Simulation summary

r²SCAN predicts that EuZrP2 [No. 166] has a formation energy of -1.56 eV/atom. r²SCAN+rVV10 predicts that Cr2VS4 [No. 12] has a formation energy of -1.17 eV/atom. GGA-PBE predicts that Ag2MnTeO6 [No. 44] has a formation energy of -0.85 eV/atom. r²SCAN+D4 gives C3O3N3Cl3 [No. 5] a formation energy of -0.30 eV/atom.